DFT results

ScSeS (P-1, triclinic) was studied in HSE06, where its theoretical energy gap equals 1.80 eV.
Within r2SCAN, Co5Ru11 (P4/mmm, tetragonal) is found to have an average volume per atom of 12.7 Å^3/atom.
Within r2SCAN, HfTiO4 (Cmmm) is found to have an average volume per atom of 11.5 Å^3/atom.
Within derived from a search for surface states (r2SCAN), calcite-type ScBO3 (R-3c) is found to have a fraction of the bulk semilocal band gap retained at the surface of 89 %.
Within r2SCAN, Sr2SiO4(1 2 1) (Pnma, orthorhombic) is found to have a surface energy σ of 1.05 J m-2.
Within r2SCAN+rVV10, Tl4SnI6 (P4/mnc, tetragonal) is found to have an enthalpy of formation of -0.68 eV per atom.
Within r2SCAN, La8InBi5 (I-4, tetragonal) is found to have a theoretical energy gap of 0.00 eV.
Cs2Sr3Cl8 (C2/m, monoclinic) was studied in r2SCAN, where its ρ equals 2.59 g cm⁻³, its signed distance to the hull of all other phases (positive above) equals 43 meV/atom and its cohesive energy (E_coh) equals 3.97 eV per atom.
Within r2SCAN+D4, NdB (R-3m) is found to have a bulk modulus B0 of 64 GPa.
Within r2SCAN, SrMg8Zn4 (I4/mmm, tetragonal) is found to have a bulk modulus B0 of 46 GPa.
Within r2SCAN, TiNbSbO6 (P-1, triclinic) is found to have a depth of the electron polaron state below the conduction band minimum of 0.72 eV and a self-trapping energy of the electron polaron of 0.28 eV.
Ca3PbS4 (Pmmm, orthorhombic) was studied in r2SCAN+rVV10, where its theoretical energy gap equals 2.13 eV.
Within r2SCAN, YHf3Ir2 (Pmc21, orthorhombic) (partner: W(110), face: (0 1 0)) is found to have a work of adhesion at the interface with W(110) calculated with the r2SCAN functional of 3.32 J m-2.
ZnBe2Te3 (Cc, monoclinic) was studied in r2SCAN, without spin-orbit coupling, at 300 K, where its DOS effective mass of electrons mde equals 0.86 m_e and its valence-band DOS effective mass equals 1.16 m_e.
Within r2SCAN, Fe5Ge2B (I4/mcm) is found to have an elongation of the Wulff shape of 1, an equilibrium morphology flatness of 1.09, a Wulff area ratio A_{hkl}/A_total for the dominant form of 42 %, a mean specific surface energy of the Wulff polyhedron of 1.33 J m-2, a formation energy at a particle size of 5 nm of 0.102 eV per atom and an ECS sphericity of 0.97.
The (110) surface of ZnInAlO4 (Imma) was studied in r2SCAN, where its E_ads (NH3, metal/metalloid ion site) equals -1.13 eV.